Calculated properties

DD-RSH-CAM gives Li substituting for Zn in tetragonal ordered Mg0.5Zn0.5Se (space group P-4m2, No. 115) (remark: further charges may be stable) a (-/+) defect level above the top of the valence band of 0.83 eV and a (-/+) defect level below the bottom of the conduction band of 2.90 eV. r2SCAN+rVV10 predicts that orthorhombic HfTeS (space group Aem2, No. 39) has a distance between the nearest hafnium and sulfur atoms of 2.54 Å and a distance between the nearest hafnium and tellurium atoms of 2.88 Å. HSE gives an O antisite on the Se site in tetragonal Ag5(PO4)Se (space group P4/nmm, No. 129) a (-/0) defect level above the top of the valence band of 1.27 eV and a (-/0) defect level below the bottom of the conduction band of 0.08 eV. r2SCAN+rVV10 with HSE06 band edges gives O on F's site in SnF4 (space group I4/mmm) (site 4c at 0 0.5 0) (remark: further charges may be stable) a photoluminescence linewidth at 300 K for recombination of a valence-band hole with the defect in charge state -1 of 0.75 eV. r2SCAN+rVV10 gives monoclinic Ba6Rh2Cu (space group C2/m, No. 12) a distance between the nearest barium and rhodium atoms of 2.84 Å and a distance between the nearest barium and copper atoms of 3.18 Å. r²SCAN predicts that the (100) facet of monoclinic Ti3SnO8 (space group P2, No. 3) (terminated by 2 O, with TiSn beneath, from the bulk band edges) has an electron affinity of 5.37 eV. HSE gives the (001) facet of PbFCl-type LaSF (S-terminated, with La beneath, from the bulk band edges) an electron affinity of 4.58 eV. r²SCAN gives the (010) surface of Ba2Si5N8 (space group Pmn21) (ending in Si over 2 N, from the bulk band edges) an electron affinity of 0.60 eV.